Calculated properties

PbZrO3 (space group Pbam), interstitial P; r2SCAN meta-GGA; shortest P–O separation, defect charge +5: 1.53 Å; shortest P–O separation, defect charge +3: 1.58 Å; shortest P–O separation, defect charge -1: 1.77 Å; shortest P–Pb separation, defect charge -3: 2.54 Å